First-principles data

Calculations on Sr-doped polar orthorhombic Hf0.5Zr0.5O2 (Pca2₁) with Sr on 6.25% of cation sites and charge-compensating vacancies on 3.12% of O sites ((111) film, +2% biaxial strain, Hf15Zr15Sr2O62 SQS cell, homogeneous polarization switching via Pbcm with O crossing the cation planes) with r2SCAN (remark: the same calculation in r2SCAN+rVV10 missed its lab check; real films switch at far lower fields) yield a theoretical intrinsic coercivity from the steepest slope of the polarization-reversal path, forward of 16.7 MV/cm and an Ec (intrinsic, max. path slope, backward) of 17.7 MV/cm.
Calculations on wurtzite AlN co-doped with In (12.5% of cation sites) and La (12.5% of cation sites) (no applied stress, one quasirandom Al36In6La6N48 supercell, single-domain homogeneous reversal by way of the h-BN-type structure) with LDA (remark: the same calculation in r2SCAN+rVV10 missed its lab check; real films switch at far lower fields) yield a theoretical intrinsic coercivity from the steepest slope of the polarization-reversal path, forward of 29.0 MV/cm and an Ec (intrinsic, max. path slope, backward) of 28.2 MV/cm.
Calculations on Sr-doped polar orthorhombic HfO2 (Pca2₁) with Sr on 6.25% of cation sites and charge-compensating vacancies on 3.12% of O sites (uniform switching with polar-spacer interchange, (001) film, ε_biax = 0%, one quasirandom Hf30Sr2O62 cell) with LDA (remark: the same calculation in r2SCAN+rVV10 missed its lab check; real films switch at far lower fields) yield a theoretical intrinsic coercivity from the steepest slope of the polarization-reversal path, forward of 8.3 MV/cm and an Ec (intrinsic, max. path slope, backward) of 5.0 MV/cm.
With r2SCAN+rVV10, we obtain for Y-doped polar orthorhombic HfO2 (Pca2₁) with Y on 6.25% of cation sites and charge-compensating vacancies on 1.56% of O sites ((111) film, -3% biaxial strain, Hf30Y2O63 SQS cell, homogeneous polarization switching via Pbcm with O crossing the cation planes) (remark: this method missed its lab check; real films switch at far lower fields) a theoretical intrinsic coercivity from the steepest slope of the polarization-reversal path, forward of 15.5 MV/cm and an Ec (intrinsic, max. path slope, backward) of 15.1 MV/cm.